1. hexagonal La$_{3}$ZnGaSe$_{7}$ [P6$_{3}$, No. 173], interstitial H (H$_{\mathrm{i}}$), under the most favorable growth conditions for the defect: r2SCAN+rVV10 with HSE06 band edges (remark: further charges may be stable) E$_{form}$ at the VBM (q = +1) 0.72 eV, E$_{form}$ at the VBM (q = -1) 2.70 eV